| compound | functional | remark | rate constant k(25 °C) per path for descent of the step by hopping [s⁻¹] | rate constant k(100 °C) per path for descent of the step by hopping [s⁻¹] | rate constant k(250 °C) per path for descent of the step by hopping [s⁻¹] | rate constant k(400 °C) per path for descent of the step by hopping [s⁻¹] |
|---|---|---|---|---|---|---|
| single Nb adatom at a type-A step edge (square microfacet) of Pd(111) | transition-state theory on r2SCAN+rVV10 with PBEsol's prefactor | this method missed its lab check on barriers; the adatom is metastable, as it's lower once it enters or rearranges the surface; the slab's magnetism may be an artefact | 1.7e-14 | 3.2e-09 | 0.0031 | 6.5 |
| Ta/Rh(100), single adatom at a close-packed step | transition-state theory on PBEsol | the same calculation in r2SCAN+rVV10 missed its lab check on barriers | 9.4e-24 | 1.2e-16 | 1.5e-08 | 0.00044 |
| a single Pt adatom at an A step (with a square microfacet) of Ti(0001) | transition-state theory on r2SCAN+rVV10 with PBEsol's prefactor | this method missed its lab check on barriers; the search for paths was incomplete | 7.8e-10 | 1.5e-05 | 1.2 | 610 |
| isolated V adatom at a close-packed step of the V(110) surface | transition-state theory on RPBE with PBEsol's prefactor | the same calculation in r2SCAN+rVV10 missed its lab check on barriers; functionals disagree on its spin | 2.3e-09 | 4.1e-05 | 2.8 | 1300 |
| Ta/Pt(100), single adatom at a close-packed step | transition-state theory on PBEsol with r2SCAN+rVV10's prefactor | the same calculation in r2SCAN+rVV10 missed its lab check on barriers; the adatom is metastable, as it's lower once it enters or rearranges the surface | 2e-28 | 2.4e-20 | 3.8e-11 | 4.8e-06 |
| a single Bi adatom at a B step (with a triangular microfacet) of Zn(0001) | transition-state theory on PBEsol with r2SCAN+rVV10's prefactor | the same calculation in r2SCAN+rVV10 missed its lab check on barriers; the adatom is metastable, as it's lower once it enters or rearranges the surface | 0.23 | 90 | 81000 | 3.5e+06 |